DFT results

Calculations on MnFePtCo (Imm2) (-1.2% uniaxial strain along [100]) with DFT (PBEsol) yield a magnetic moment per atom of 0.0 μB per atom. Calculations on FeCo8 (No. 139) (+2% uniaxial strain along [100], other dimensions held) with DFT (PBEsol) yield a magnetic moment per atom of 1.7 μB per atom. With DFT (PBEsol), we obtain for Fe2Pt (No. 227) (spins up-up-down-down) a magnetic moment per atom of 0.0 μB per atom. Calculations on Mo3Co2Ni (No. 187) with DFT (PBEsol) yield a magnetic moment per atom of 0.1 μB per atom. Calculations on U3RuRh2Sn3 (P-6) with PBEsol+SOC yield a magnetic moment per atom of 0.5 μB per atom. With OFR2, we obtain for VMn2Ge (No. 123) (+1.2% biaxial strain in the (100) plane) (remark: doubtful) a magnetic moment per atom of 0.2 μB per atom. Calculations on MnFeSi2 (P21) with DFT (PBEsol) yield a magnetic moment per atom of 0.2 μB per atom. With DFT (PBEsol), we obtain for USn3 (No. 123) (+4.5% biaxial strain in the (110) plane) a magnetic moment per atom of 0.0 μB per atom.